Mo, at 5 GPa
functional: DFT (r2SCAN)
electrical resistivity at 300 K: 5.0 micro-ohm cm
experimental value: Mo (Im-3m) at ambient pressure: resistivity 5.2 μΩ cm (293 K)